Relaxed structures from a DFT study of W vacancy in WSi2 (I4/mmm)

They can include metastable forms and reference structures, such as a clean host or a free molecule. Learned potentials proposed many of the starting structures, and made any amorphous part.

A periodic cell (Si200W99), relaxed in r2SCAN:
299
Lattice="0 0 15.6073 0 -16.057 0 16.057 0 0" pbc="T T T"
W 6.421 -16.049 0.004
W 9.627 -16.049 0.004
W 16.052 -16.044 0.004
W 3.199 -12.84 0.004
W 6.401 -12.84 0.004
W 9.647 -12.84 0.004
W 12.849 -12.84 0.004
W 3.213 -9.622 0.004
W 6.421 -9.631 0.004
W 9.627 -9.631 0.004
W 12.835 -9.622 0.004
W 16.053 -9.636 0.004
W 3.205 -6.415 0.004
W 6.418 -6.418 0.004
W 9.63 -6.418 0.004
W 12.843 -6.415 0.004
W 16.052 -6.435 0.004
W 3.205 -3.208 0.004
W 6.418 -3.205 0.004
W 9.63 -3.205 0.004
W 12.843 -3.208 0.004
W 16.052 -3.188 0.004
W 3.213 -0.001 0.004
W 12.835 -0.001 0.004
Si 4.806 -14.455 1.297
Si 11.242 -14.455 1.297
Si 1.557 -14.401 1.254
Si 8.024 -14.446 1.292
Si 14.491 -14.402 1.254
Si 1.557 -11.279 1.254
Si 14.491 -11.279 1.255
Si 4.806 -11.225 1.297
Si 8.024 -11.234 1.292
Si 11.242 -11.225 1.297
Si 1.61 -8.03 1.297
Si 4.81 -8.026 1.291
Si 8.024 -8.024 1.291
Si 11.238 -8.026 1.291
Si 14.438 -8.03 1.297
Si 1.601 -4.811 1.292
Si 4.812 -4.811 1.291
Si 8.024 -4.811 1.292
Si 11.236 -4.811 1.291
Si 14.447 -4.811 1.292
Si 1.611 -1.593 1.297
Si 4.81 -1.597 1.29
Si 8.024 -1.599 1.291
Si 11.238 -1.597 1.291
Si 14.437 -1.594 1.297
Si 6.418 -16.052 2.615
Si 9.63 -16.052 2.615
Si 16.052 -16.052 2.612
Si 3.189 -16.034 2.606
Si 12.858 -16.034 2.606
Si 3.208 -12.84 2.612
Si 6.415 -12.84 2.616
Si 9.633 -12.84 2.615
Si 12.84 -12.84 2.612
Si 16.052 -12.84 2.606
Si 3.189 -9.646 2.606
Si 6.418 -9.628 2.615
Si 9.63 -9.628 2.615
Si 12.859 -9.646 2.606
Si 16.052 -9.628 2.612
Si 3.208 -6.418 2.615
Si 6.418 -6.418 2.615
Si 9.63 -6.418 2.615
Si 12.84 -6.418 2.615
Si 16.052 -6.42 2.615
Si 3.208 -3.205 2.615
Si 6.418 -3.205 2.615
Si 9.63 -3.205 2.615
Si 12.84 -3.205 2.615
Si 16.052 -3.203 2.616
W 1.597 -14.442 3.901
W 4.812 -14.446 3.909
W 8.024 -14.445 3.905
W 11.236 -14.447 3.909
W 14.45 -14.442 3.901
W 1.597 -11.238 3.901
W 4.812 -11.233 3.909
W 8.024 -11.235 3.905
W 11.236 -11.233 3.909
W 14.45 -11.238 3.901
W 1.602 -8.024 3.909
W 4.811 -8.025 3.904
W 8.024 -8.023 3.905
W 11.237 -8.025 3.904
W 14.446 -8.024 3.909
W 1.6 -4.811 3.905
W 4.812 -4.811 3.905
W 8.024 -4.811 3.906
W 11.236 -4.811 3.905
W 14.448 -4.811 3.905
W 1.602 -1.599 3.909
W 4.811 -1.598 3.904
W 8.024 -1.6 3.905
W 11.237 -1.598 3.904
W 14.446 -1.599 3.909
Si 3.206 -16.051 5.194
Si 6.418 -16.051 5.195
Si 9.63 -16.051 5.195
Si 12.842 -16.051 5.194
Si 16.052 -16.055 5.197
Si 3.211 -12.84 5.197
Si 6.418 -12.84 5.196
Si 9.63 -12.84 5.196
Si 12.837 -12.84 5.197
Si 16.052 -12.84 5.187
Si 3.206 -9.629 5.194
Si 6.418 -9.629 5.195
Si 9.63 -9.629 5.195
Si 12.841 -9.629 5.194
Si 16.052 -9.625 5.197
Si 3.207 -6.418 5.195
Si 6.417 -6.418 5.194
Si 9.631 -6.418 5.194
Si 12.841 -6.418 5.195
Si 16.052 -6.417 5.196
Si 3.207 -3.205 5.195
Si 6.417 -3.204 5.194
Si 9.631 -3.204 5.194
Si 12.841 -3.205 5.195
Si 16.052 -3.206 5.196
Si 1.602 -14.447 6.516
Si 4.812 -14.447 6.518
Si 8.024 -14.446 6.517
Si 11.235 -14.447 6.518
Si 14.446 -14.447 6.516
Si 1.602 -11.233 6.516
Si 4.812 -11.233 6.518
Si 8.024 -11.234 6.517
Si 11.235 -11.233 6.518
Si 14.446 -11.233 6.516
Si 1.602 -8.023 6.518
Si 4.813 -8.023 6.517
Si 8.024 -8.023 6.517
Si 11.235 -8.023 6.517
Si 14.446 -8.023 6.518
Si 1.602 -4.811 6.517
Si 4.813 -4.811 6.517
Si 8.024 -4.811 6.517
Si 11.235 -4.811 6.517
Si 14.446 -4.811 6.517
Si 1.602 -1.6 6.518
Si 4.813 -1.6 6.517
Si 8.024 -1.6 6.517
Si 11.235 -1.6 6.517
Si 14.446 -1.6 6.518
W 3.208 -16.052 7.808
W 6.418 -16.052 7.808
W 9.63 -16.052 7.808
W 12.84 -16.052 7.808
W 16.052 -16.05 7.808
W 3.206 -12.84 7.808
W 6.418 -12.84 7.808
W 9.63 -12.84 7.808
W 12.842 -12.84 7.808
W 16.052 -12.84 7.808
W 3.208 -9.628 7.808
W 6.418 -9.628 7.808
W 9.63 -9.628 7.808
W 12.84 -9.628 7.808
W 16.052 -9.63 7.808
W 3.207 -6.417 7.808
W 6.418 -6.417 7.808
W 9.63 -6.417 7.808
W 12.841 -6.417 7.808
W 16.052 -6.418 7.808
W 3.207 -3.206 7.808
W 6.418 -3.206 7.808
W 9.63 -3.206 7.808
W 12.841 -3.206 7.808
W 16.052 -3.205 7.808
Si 1.602 -14.447 9.099
Si 4.812 -14.447 9.098
Si 8.024 -14.446 9.098
Si 11.235 -14.447 9.098
Si 14.446 -14.447 9.099
Si 1.602 -11.233 9.099
Si 4.813 -11.233 9.098
Si 8.024 -11.234 9.098
Si 11.235 -11.233 9.098
Si 14.446 -11.233 9.099
Si 1.602 -8.023 9.098
Si 4.813 -8.023 9.099
Si 8.024 -8.023 9.099
Si 11.235 -8.023 9.099
Si 14.446 -8.023 9.098
Si 1.602 -4.811 9.098
Si 4.813 -4.811 9.099
Si 8.024 -4.811 9.099
Si 11.235 -4.811 9.099
Si 14.446 -4.811 9.098
Si 1.602 -1.6 9.098
Si 4.813 -1.6 9.099
Si 8.024 -1.6 9.099
Si 11.235 -1.6 9.099
Si 14.446 -1.6 9.098
Si 3.206 -16.051 10.421
Si 6.418 -16.051 10.421
Si 9.63 -16.051 10.421
Si 12.842 -16.051 10.421
Si 16.052 -16.055 10.419
Si 3.211 -12.84 10.419
Si 6.418 -12.84 10.42
Si 9.63 -12.84 10.42
Si 12.837 -12.84 10.419
Si 16.053 -12.84 10.429
Si 3.206 -9.629 10.421
Si 6.418 -9.629 10.421
Si 9.63 -9.629 10.421
Si 12.842 -9.629 10.421
Si 16.052 -9.625 10.419
Si 3.207 -6.418 10.421
Si 6.417 -6.418 10.421
Si 9.631 -6.418 10.421
Si 12.841 -6.418 10.421
Si 16.052 -6.417 10.42
Si 3.207 -3.205 10.421
Si 6.417 -3.204 10.421
Si 9.631 -3.204 10.421
Si 12.841 -3.205 10.421
Si 16.052 -3.206 10.42
W 1.597 -14.442 11.715
W 4.812 -14.446 11.707
W 8.024 -14.445 11.71
W 11.236 -14.446 11.707
W 14.45 -14.442 11.715
W 1.598 -11.238 11.715
W 4.812 -11.233 11.707
W 8.024 -11.235 11.71
W 11.236 -11.233 11.707
W 14.45 -11.238 11.715
W 1.602 -8.024 11.707
W 4.811 -8.025 11.711
W 8.024 -8.023 11.71
W 11.237 -8.025 11.711
W 14.446 -8.024 11.707
W 1.6 -4.811 11.71
W 4.812 -4.811 11.71
W 8.024 -4.811 11.71
W 11.236 -4.811 11.71
W 14.448 -4.811 11.71
W 1.602 -1.599 11.707
W 4.811 -1.598 11.711
W 8.024 -1.6 11.71
W 11.237 -1.598 11.711
W 14.446 -1.599 11.707
Si 6.418 -16.052 13.001
Si 9.63 -16.052 13.001
Si 16.052 -16.052 13.004
Si 3.189 -16.034 13.009
Si 12.859 -16.034 13.009
Si 3.208 -12.84 13.004
Si 6.415 -12.84 13
Si 9.633 -12.84 13
Si 12.84 -12.84 13.004
Si 16.052 -12.84 13.009
Si 3.189 -9.646 13.009
Si 6.418 -9.628 13.001
Si 9.63 -9.628 13.001
Si 12.858 -9.646 13.009
Si 16.052 -9.628 13.004
Si 3.208 -6.418 13.001
Si 6.418 -6.418 13.001
Si 9.63 -6.418 13.001
Si 12.841 -6.418 13.001
Si 16.052 -6.42 13
Si 3.208 -3.205 13.001
Si 6.418 -3.205 13.001
Si 9.63 -3.205 13.001
Si 12.84 -3.205 13.001
Si 16.052 -3.203 13
Si 4.806 -14.455 14.319
Si 11.242 -14.455 14.319
Si 8.024 -14.446 14.324
Si 4.806 -11.225 14.319
Si 8.024 -11.234 14.324
Si 11.242 -11.225 14.319
Si 1.611 -8.03 14.319
Si 4.81 -8.026 14.325
Si 8.024 -8.024 14.324
Si 11.238 -8.026 14.325
Si 14.438 -8.03 14.319
Si 1.601 -4.812 14.324
Si 4.812 -4.811 14.324
Si 8.024 -4.811 14.324
Si 11.236 -4.811 14.324
Si 14.447 -4.811 14.324
Si 1.61 -1.593 14.319
Si 4.809 -1.597 14.325
Si 8.024 -1.599 14.324
Si 11.238 -1.597 14.325
Si 14.437 -1.594 14.319
Si 1.556 -14.402 14.361
Si 14.492 -14.401 14.361
Si 1.557 -11.279 14.361
Si 14.491 -11.279 14.361

A periodic cell (Si200W99), relaxed in r2SCAN:
299
Lattice="0 0 15.6073 0 -16.057 0 16.057 0 0" pbc="T T T"
W 6.418 -16.053 -0.001
W 9.635 -16.053 0
W 3.263 -12.822 0.011
W 6.424 -12.843 -0.001
W 9.663 -12.844 0
W 12.896 -12.827 0.022
W 16.048 -9.702 0
W 9.636 -9.63 -0.001
W 12.828 -9.617 0.001
W 0 -6.462 0
W 6.425 -6.418 0
W 9.628 -6.416 0
W 12.84 -6.426 0.001
W 16.05 -3.252 0.015
W 3.215 -3.221 0.008
W 9.63 -3.208 0.001
W 12.836 -3.221 0.006
W 12.836 -0.009 0.007
W 16.017 -0.156 0.091
Si 15.741 -12.616 0.194
Si 1.607 -14.478 1.193
Si 14.404 -14.564 1.348
Si 4.809 -14.46 1.281
Si 8.021 -14.454 1.284
Si 11.233 -14.465 1.296
Si 1.686 -11.216 1.292
Si 4.824 -11.233 1.285
Si 8.024 -11.24 1.284
Si 11.219 -11.23 1.298
Si 1.621 -8.03 1.284
Si 4.824 -8.028 1.283
Si 8.022 -8.024 1.285
Si 11.217 -8.008 1.292
Si 14.444 -8.017 1.292
Si 1.613 -4.824 1.291
Si 4.822 -4.815 1.287
Si 8.02 -4.807 1.286
Si 11.23 -4.814 1.29
Si 14.448 -4.826 1.294
Si 1.614 -1.626 1.31
Si 4.806 -1.597 1.278
Si 8.021 -1.603 1.285
Si 11.23 -1.615 1.293
Si 14.424 -1.65 1.322
Si 14.311 -11.097 1.368
Si 3.219 -12.851 2.59
Si 12.828 -12.861 2.627
Si 6.42 -12.846 2.608
Si 9.63 -12.848 2.614
Si 0.014 -9.626 2.613
Si 3.225 -9.631 2.609
Si 6.427 -9.631 2.608
Si 9.624 -9.629 2.613
Si 12.803 -9.594 2.639
Si 0.003 -6.424 2.613
Si 3.218 -6.421 2.609
Si 6.424 -6.418 2.609
Si 9.624 -6.414 2.613
Si 12.838 -6.417 2.615
Si -0.001 -3.223 2.624
Si 3.219 -3.217 2.613
Si 6.418 -3.204 2.608
Si 9.626 -3.21 2.613
Si 12.834 -3.225 2.623
Si 3.204 -0.001 2.588
Si 6.419 -0.002 2.607
Si 9.627 -0.003 2.614
Si 12.83 -0.023 2.632
Si 16.054 -0.036 2.623
Si 16.043 -12.849 2.655
W 4.813 -14.454 3.899
W 11.239 -14.452 3.907
W 14.443 -14.461 3.916
W 1.594 -14.444 3.864
W 8.029 -14.45 3.9
W 1.607 -11.241 3.89
W 4.825 -11.231 3.902
W 8.033 -11.239 3.899
W 11.24 -11.238 3.906
W 14.446 -11.237 3.898
W 1.606 -8.031 3.896
W 4.822 -8.024 3.898
W 8.029 -8.025 3.901
W 11.231 -8.021 3.908
W 14.449 -8.031 3.901
W 1.607 -4.823 3.904
W 4.821 -4.817 3.901
W 8.027 -4.812 3.903
W 11.234 -4.818 3.907
W 14.448 -4.826 3.907
W 1.611 -1.615 3.916
W 4.816 -1.604 3.9
W 8.027 -1.603 3.901
W 11.233 -1.609 3.911
W 14.433 -1.625 3.926
Si 0.004 -12.848 5.197
Si 3.219 -12.844 5.182
Si 6.423 -12.845 5.188
Si 9.63 -12.846 5.196
Si 12.839 -12.846 5.202
Si 0.002 -9.627 5.19
Si 3.221 -9.628 5.185
Si 6.426 -9.633 5.191
Si 9.629 -9.632 5.195
Si 12.84 -9.628 5.203
Si 0.002 -6.42 5.193
Si 3.218 -6.42 5.189
Si 6.425 -6.418 5.191
Si 9.627 -6.415 5.197
Si 12.841 -6.419 5.197
Si 0.001 -3.215 5.199
Si 3.216 -3.211 5.193
Si 6.421 -3.206 5.191
Si 9.63 -3.209 5.197
Si 12.842 -3.216 5.205
Si 0.001 -0.011 5.197
Si 3.211 0.001 5.186
Si 6.42 0.001 5.189
Si 9.63 -0.002 5.197
Si 12.839 -0.01 5.207
Si 1.614 -14.453 6.514
Si 4.824 -14.452 6.51
Si 8.03 -14.451 6.515
Si 11.241 -14.453 6.522
Si 14.451 -14.457 6.519
Si 1.616 -11.23 6.501
Si 4.824 -11.236 6.509
Si 8.028 -11.24 6.514
Si 11.239 -11.238 6.519
Si 14.453 -11.236 6.516
Si 1.611 -8.021 6.508
Si 4.825 -8.022 6.508
Si 8.028 -8.025 6.515
Si 11.236 -8.022 6.518
Si 14.451 -8.021 6.513
Si 1.61 -4.816 6.514
Si 4.821 -4.811 6.513
Si 8.026 -4.807 6.516
Si 11.238 -4.811 6.521
Si 14.452 -4.814 6.519
Si 1.611 -1.611 6.517
Si 4.819 -1.603 6.514
Si 8.027 -1.601 6.517
Si 11.239 -1.605 6.524
Si 14.454 -1.607 6.527
W 0.012 -16.052 7.809
W 6.427 -16.053 7.797
W 9.64 -16.051 7.809
W 12.852 -16.055 7.813
W 3.21 -16.05 7.809
W 0.01 -12.839 7.797
W 3.214 -12.846 7.792
W 6.429 -12.844 7.796
W 9.642 -12.845 7.807
W 12.856 -12.842 7.807
W -0.001 -9.626 7.787
W 3.221 -9.619 7.782
W 6.429 -9.629 7.799
W 9.636 -9.632 7.804
W 12.845 -9.629 7.802
W 0.001 -6.421 7.802
W 3.215 -6.418 7.799
W 6.428 -6.417 7.801
W 9.633 -6.417 7.805
W 12.845 -6.418 7.805
W 0.001 -3.211 7.807
W 3.215 -3.212 7.796
W 6.426 -3.207 7.802
W 9.636 -3.206 7.808
W 12.85 -3.206 7.814
Si 1.633 -14.457 9.106
Si 4.817 -14.45 9.099
Si 14.461 -14.455 9.104
Si 8.026 -14.45 9.096
Si 11.249 -14.45 9.102
Si 1.628 -11.214 9.068
Si 4.812 -11.247 9.089
Si 8.03 -11.239 9.095
Si 11.244 -11.239 9.096
Si 14.469 -11.239 9.097
Si 1.614 -8.021 9.085
Si 4.831 -8.017 9.087
Si 8.028 -8.025 9.095
Si 11.234 -8.02 9.093
Si 14.451 -8.018 9.089
Si 1.612 -4.811 9.094
Si 4.824 -4.811 9.093
Si 8.027 -4.807 9.097
Si 11.24 -4.809 9.098
Si 14.454 -4.812 9.098
Si 1.615 -1.607 9.1
Si 4.804 -1.587 9.1
Si 8.028 -1.6 9.098
Si 11.246 -1.6 9.103
Si 14.48 -1.584 9.115
Si 9.639 -16.052 10.422
Si 12.881 -16.053 10.429
Si 0.083 -12.873 10.363
Si 3.208 -12.842 10.439
Si 6.414 -12.84 10.412
Si 9.638 -12.847 10.42
Si 12.868 -12.838 10.418
Si -0.001 -9.61 10.388
Si 3.251 -9.606 10.386
Si 6.417 -9.643 10.417
Si 9.633 -9.634 10.417
Si 12.832 -9.612 10.401
Si 0.006 -6.415 10.415
Si 3.219 -6.415 10.412
Si 6.426 -6.414 10.416
Si 9.631 -6.413 10.416
Si 12.846 -6.414 10.417
Si 0.004 -3.204 10.418
Si 3.232 -3.209 10.41
Si 6.408 -3.187 10.421
Si 9.634 -3.2 10.422
Si 12.853 -3.203 10.424
Si 6.413 -0.004 10.414
Si 3.201 -16.05 10.492
Si 0.087 -16.001 10.454
W 1.657 -11.156 11.629
W 4.807 -14.445 11.695
W 8.02 -14.448 11.704
W 11.283 -14.446 11.715
W 14.515 -14.435 11.722
W 4.844 -11.21 11.677
W 8.043 -11.244 11.707
W 11.249 -11.238 11.704
W 14.438 -11.201 11.712
W 1.609 -8.029 11.7
W 4.823 -8.014 11.702
W 8.031 -8.024 11.702
W 11.236 -8.02 11.703
W 14.451 -8.022 11.701
W 1.611 -4.807 11.704
W 4.816 -4.822 11.706
W 8.029 -4.81 11.704
W 11.241 -4.812 11.707
W 14.454 -4.818 11.708
W 1.614 -1.624 11.703
W 4.845 -1.631 11.679
W 8.04 -1.594 11.709
W 11.248 -1.599 11.71
W 14.463 -1.598 11.727
Si 0.086 -12.685 12.697
Si 2.965 -13.069 12.941
Si 9.635 -16.053 12.994
Si 2.823 -15.69 13.023
Si 6.397 -12.838 12.988
Si 9.636 -12.847 12.992
Si 12.878 -12.848 13.007
Si 0.019 -9.621 12.989
Si 3.24 -9.649 12.986
Si 6.427 -9.631 12.988
Si 9.628 -9.632 12.99
Si 12.825 -9.607 12.977
Si 0.009 -6.421 12.992
Si 3.219 -6.419 12.991
Si 6.424 -6.414 12.991
Si 9.625 -6.412 12.991
Si 12.843 -6.414 12.992
Si 0.003 -3.226 13.007
Si 3.228 -3.181 12.996
Si 6.421 -3.204 12.993
Si 9.632 -3.202 12.993
Si 12.851 -3.207 12.995
Si 0.11 -0.071 13.023
Si 6.38 -0.002 12.991
Si 12.878 -0.004 13.012
Si 4.787 -14.458 14.294
Si 8.017 -14.453 14.313
Si 11.25 -14.461 14.322
W 0.985 -14.088 14.342
Si 1.65 -11.291 14.299
Si 4.796 -11.267 14.281
Si 8.023 -11.242 14.313
Si 11.233 -11.232 14.311
Si 14.36 -11.141 14.276
Si 1.626 -8.038 14.312
Si 4.829 -8.022 14.311
Si 8.024 -8.024 14.314
Si 11.218 -8.008 14.312
Si 14.442 -8.019 14.31
Si 1.615 -4.82 14.319
Si 4.817 -4.809 14.314
Si 8.023 -4.807 14.315
Si 11.233 -4.813 14.316
Si 14.449 -4.822 14.321
Si 1.63 -1.63 14.328
Si 4.775 -1.563 14.288
Si 8.018 -1.597 14.313
Si 11.237 -1.611 14.319
Si 14.464 -1.622 14.323
Si 14.471 -14.467 14.379
W 3.22 -9.625 15.601
W 6.426 -9.633 15.6
W 3.214 -6.424 15.605
W 6.416 -3.202 15.602
W 3.194 -0.005 15.588
